Computed values

Crystal, Symmetry, Theory, Result
PdAu2Pb2, R-3m, r2SCAN, mean atomic volume 22.7 Å3/atom
LaLuS3, Pnma, r2SCAN, "a-axis lattice thermal conductivity at 300 K (r2SCAN, phonon BTE) 2.38 W/m-K; lattice thermal conductivity along the b axis at 300 K (BTE, r2SCAN) 1.60 W/m-K; κph ∥ c (300 K, BTE, r2SCAN) 1.78 W/m-K; phonon mean free path at 50% cumulative lattice thermal conductivity at 300 K (BTE, r2SCAN) 28.2 nm; average lattice thermal conductivity κL at 300 K without isotope scattering (Boltzmann transport equation, r2SCAN) 1.92 W/m-K; Γ_4ph/Γ_total of heat-carrying phonons at 300 K (r2SCAN, BTE) 15.1 %"
SrMg4Sn2, P4_2/mnm, r2SCAN, mass density 3.81 g/cm³; formation energy ΔEcp relative to the most competing phases 17 meV per atom; cohesive energy 2.55 eV per atom; density of states at the Fermi energy 0.38 per eV per atom
TlPaO3, Pm-3m, PBEsol, frequency of the lowest-lying optic mode at the zone centre 48.5 1/cm; maximum phonon frequency ω_max at the Gamma point (no NAC) 428 1/cm